wurtzite beryllium oxide [P63mc], interstitial Fe atom
functional: r2SCAN with HSE06 band edges
remark: a lower state may be missing; not converged with the cell's size; less sure for a partly filled d or f shell; the host's gap may be too narrow
(0/2−) transition level above the valence band: 7.87 eV
(0/2−) transition level below the conduction band: 1.69 eV

cubic diamond (carbon), nitrogen-vacancy (NV) center, spin magnetic moments of 1 and 2 μB in charge states 0 and -1, respectively
functional: DD-r2SCAN
remark: may be a broken-symmetry spin state
(0/−) acceptor level above the valence band: 2.81 eV
(0/−) acceptor level below the conduction band: 2.78 eV

tetragonal SrTiO3 [I4/mcm], Tc on Ti's site, net spin 0 μB at charge +3 and 1 μB at charge +2
functional: HISS
remark: depends on the cell's size; may include a distortion of the host itself; this method missed its lab check
(3+/2+) triple donor level above the valence band: 1.20 eV
(3+/2+) triple donor level below the conduction band: 2.86 eV

A-lanthanum oxide, Sn-for-La substitution, total spin moment of 0 μB in the +1 charge state and 1 μB in the 0 charge state, with a metastable structure in the 0 charge state
functional: DD-r2SCAN
remark: one charge is never the lowest (negative U)
(+/0) donor level above the valence band: 3.99 eV
(+/0) donor level below the conduction band: 2.04 eV

Mg3CdTe4 [P-43m], As on Cd's site, an ordered alloy
functional: DD-RSH-CAM
remark: spin-orbit coupling matters here, and is left out
(+/0) donor level above the valence band: 1.89 eV
(+/0) donor level below the conduction band: 1.46 eV
(0/−) acceptor level above the valence band: 2.31 eV
(0/−) acceptor level below the conduction band: 1.05 eV

ScAl7N8 [Cm], interstitial Ag atom, ordered alloy
functional: hybrid DFT (HSE06)
remark: a lower state may be missing; not converged with the cell's size; less sure for a partly filled d or f shell; the host's gap may be too narrow; this method missed its lab check
(+/−) transition level above the valence band: 4.55 eV
(+/−) transition level below the conduction band: 0.80 eV

cubic boron nitride, antisite N on the B sublattice, spin magnetic moments of 0 and 1 μB in charge states +2 and +1, respectively
functional: HISS
remark: this method missed its lab check
(2+/+) double donor level above the valence band: 1.83 eV
(2+/+) double donor level below the conduction band: 4.82 eV

Al2SbAs [P-4m2], Sr-for-Al substitution, ordered alloy
functional: r2SCAN+rVV10 with HSE06 band edges
remark: spin-orbit coupling matters here, and is left out; this method missed its lab check
(+/0) donor level above the valence band: 0.16 eV
(+/0) donor level below the conduction band: 1.17 eV
(0/−) acceptor level above the valence band: 0.52 eV
(0/−) acceptor level below the conduction band: 0.82 eV

added rhodium atom in amorphous SiOₓ at x = 1.75, averaged over the lowest-energy site in each cell
functional: DD-PBE0 on r2SCAN geometries
remark: not checked against measurements; the glass is a bond-switching model
(2+/+) double donor level above the valence band: 1.39 eV
(+/0) donor level above the valence band: 3.98 eV
(0/−) acceptor level above the valence band: 4.62 eV

4H-silicon carbide [P63mc], missing C atom next to an interstitial H atom, cubic-like C lattice site (k), N↑ − N↓ = 1 at charge +2 and 0 at charge +1 (moments in μB), local-minimum but not lowest-energy structure at charge +2
functional: HISS
remark: one charge is never the lowest (negative U); this method missed its lab check
(2+/+) double donor level above the valence band: 1.05 eV
(2+/+) double donor level below the conduction band: 2.63 eV

HZO (HfZrO4) [Pc], C-for-O substitution next to an interstitial H atom, O site, CN = 2 Hf + 1 Zr, ⟨d⟩ = 2.11 Å, M = 1 μB (q = 0) and 0 μB (q = -1), metastable geometry for q = -1
functional: DD-r2SCAN
remark: one charge is never the lowest (negative U)
(0/−) acceptor level above the valence band: 3.24 eV
(0/−) acceptor level below the conduction band: 3.09 eV

diamond-cubic germanium, substitutional C atom next to a substitutional N atom, spin magnetic moments of 1 and 0 μB in charge states 0 and -1, respectively
functional: DD-r2SCAN
(0/−) acceptor level above the valence band: 0.34 eV
(0/−) acceptor level below the conduction band: 0.37 eV

2H-molybdenum diselenide [P63/mmc], Co-for-Mo substitution
functional: G0W0 from r2SCAN + r2SCAN+rVV10 relaxation energies
remark: less sure for a partly filled d or f shell; not converged with the cell's size; not checked against measurements
(+/0) donor level above the valence band: 0.19 eV

α-quartz silica [P3221], Sn-for-Si substitution next to a missing Si atom, spin magnetic moments of 0 and 1 μB in charge states 0 and -1, respectively
functional: hybrid DFT (HSE06)
remark: the same atoms are lower as another defect
(0/−) acceptor level above the valence band: 3.11 eV
(0/−) acceptor level below the conduction band: 4.71 eV

HfO2 [Pca21], interstitial O, net spin 0 μB at charge +2 and 1 μB at charge +1, in a metastable form at charge +2
functional: hybrid DFT (HSE06)
remark: one charge is never the lowest (negative U); the host itself traps this carrier about as well
(2+/+) double donor level above the valence band: 0.35 eV
(2+/+) double donor level below the conduction band: 5.73 eV

monoclinic zirconia [P21/c], Ti-for-Zr substitution, spin magnetic moments of 1 and 2 μB in charge states -1 and -2, respectively
functional: DFT (r2SCAN)
remark: one charge would lose its carrier to a band; this method missed its lab check
(−/2−) double acceptor level above the valence band: 4.24 eV
(−/2−) double acceptor level below the conduction band: -0.09 eV

cubic indium oxide, N-for-O substitution next to an interstitial H atom, total spin moment of 1 μB in the +1 charge state and 0 μB in the 0 charge state, with a metastable structure in the +1 charge state
functional: HISS
remark: one charge is never the lowest (negative U); this method missed its lab check
(+/0) donor level above the valence band: 1.27 eV
(+/0) donor level below the conduction band: 2.28 eV

Zn4SeS3 [P-43m], Cl-for-Se substitution, ordered alloy
functional: r2SCAN with HSE06 band edges + a hydrogenic model with r2SCAN's band mass
remark: the host's gap may be too narrow; this method missed its lab check
(+/0) donor level above the valence band: 3.00 eV
(+/0) donor level below the conduction band: 0.03 eV

GaAl7N8 [Cm], Ir-for-Ga substitution, ordered alloy
functional: hybrid DFT (HSE06)
remark: spin-orbit coupling matters here, and is left out; less sure for a partly filled d or f shell; the host's gap may be too narrow
(−/2−) double acceptor level above the valence band: 4.26 eV
(−/2−) double acceptor level below the conduction band: 0.97 eV

Ga3AlP4 [P-43m], Ag-for-Al substitution, ordered alloy
functional: DD-RSH-CAM
remark: less sure for a partly filled d or f shell
(0/−) acceptor level above the valence band: 0.58 eV
(0/−) acceptor level below the conduction band: 1.79 eV
(−/2−) double acceptor level above the valence band: 0.98 eV
(−/2−) double acceptor level below the conduction band: 1.39 eV

β-gallium oxide, Pb-for-Ga substitution, 6-fold O-coordinated Ga site, mean distance 2.00 Å, total magnetic moment 1 μB for q = 0 and 0 μB for q = -1
functional: hybrid DFT (HSE06)
remark: one charge is never the lowest (negative U)
(0/−) acceptor level above the valence band: 3.33 eV
(0/−) acceptor level below the conduction band: 0.87 eV

Ag atom inserted into amorphous Si4O5N2, averaged over the lowest-energy site in each cell
functional: r2SCAN+rVV10 on r2SCAN geometries
remark: not checked against measurements; a learned potential made the glass; charge or spin leaves the guest in some cells; inside a band
(2+/+) double donor level above the valence band: -0.66 eV

wurtzite gallium nitride [P63mc], As-for-N substitution next to an As-for-N substitution, spin magnetic moments of 1 and 0 μB in charge states +1 and 0, respectively
functional: HISS
remark: this method missed its lab check
(+/0) donor level above the valence band: 1.50 eV
(+/0) donor level below the conduction band: 2.55 eV

Al7BN8 [Cm], interstitial Cr atom, ordered alloy
functional: hybrid DFT (HSE06)
remark: a lower state may be missing; less sure for a partly filled d or f shell; the host's gap may be too narrow; this method missed its lab check
(3+/+) transition level above the valence band: 2.10 eV
(3+/+) transition level below the conduction band: 2.94 eV
(+/0) donor level above the valence band: 3.22 eV
(+/0) donor level below the conduction band: 1.83 eV
(0/−) acceptor level above the valence band: 3.59 eV
(0/−) acceptor level below the conduction band: 1.46 eV

rhombohedral lanthanum aluminate, interstitial P atom
functional: DD-RSH-CAM
remark: a lower state may be missing; r2SCAN misplaces the host's 4f levels; an unsure finite-size correction; the host's gap may be too wide; this method missed its lab check
(5+/3+) transition level above the valence band: 2.96 eV
(5+/3+) transition level below the conduction band: 3.46 eV

Mg atom inserted into amorphous Y2O3, averaged over the lowest-energy site in each cell
functional: r2SCAN+rVV10 on r2SCAN geometries
remark: not checked against measurements; a learned potential made the glass; charge or spin leaves the guest in some cells; a charge between them is left out, as it didn't stay on the guest
(2+/0) transition level above the valence band: 3.72 eV

cubic Y2O3 [Ia-3], N on O's site, net spin 0 μB at charge +1 and 1 μB at charge 0
functional: hybrid DFT (HSE06)
remark: one charge is never the lowest (negative U); the spin is unsure
(+/0) donor level above the valence band: 1.49 eV
(+/0) donor level below the conduction band: 4.17 eV

ZrSiO4 [I41/amd], Cr on Si's site
functional: DD-RSH-CAM
remark: less sure for a partly filled d or f shell; this method missed its lab check
(−/2−) double acceptor level above the valence band: 6.29 eV
(−/2−) double acceptor level below the conduction band: 1.71 eV

zinc-blende GaAs [F-43m], Tc on Ga's site, net spin 1 μB at charge +1 and 0 μB at charge 0
functional: hybrid DFT (HSE06)
(+/0) donor level above the valence band: 0.13 eV
(+/0) donor level below the conduction band: 1.22 eV

In3AlAs4 [P-43m], Rh-for-In substitution, ordered alloy
functional: r2SCAN+rVV10 with HSE06 band edges
remark: spin-orbit coupling matters here, and is left out; less sure for a partly filled d or f shell; a charge may not be stable
(2+/+) double donor level above the valence band: 0.13 eV
(2+/+) double donor level below the conduction band: 0.90 eV
(0/−) acceptor level above the valence band: 0.96 eV
(0/−) acceptor level below the conduction band: 0.08 eV

Ge4SeS3 [P-1], interstitial Ni, an ordered alloy
functional: hybrid DFT (HSE06)
remark: a lower state may be missing; less sure for a partly filled d or f shell; a charge may not be stable; this method missed its lab check
(0/2−) transition level above the valence band: 1.41 eV
(0/2−) transition level below the conduction band: 0.23 eV

alpha-Al2O3 [R-3c], Mg on Al's site next to Y on Al's site, in its lowest form at each charge
functional: DFT (r2SCAN)
remark: its two charges lie on unlike sites or axes; not checked against measurements
(0/−) acceptor level above the valence band: 0.53 eV
pressure coefficient of the (0/-1) charge transition level with respect to the valence band edge: 8 meV/GPa
pressure coefficient of the energy separation from the (0/-1) level up to the CBM: 42 meV/GPa